4H-silicon carbide, defect pair of a C monovacancy and Si-site Sc (V_C–Sc_Si), 4H polytype, charge 0, spin 1/2, on the hexagonal site of C and the quasi-cubic site of Si, about Cs symmetry, nucleus: Si with 3 C at 1.86 to 1.88 Å, with the most spin by DFT-HSE06 → Voronoi spin population of the atom 0.328 electrons, s contribution to the site's PAW-sphere spin magnetisation 0.026 electrons, p-orbital spin population in the atom's PAW sphere 0.125 electrons, integrated d spin density inside the atomic PAW sphere 0.006 electrons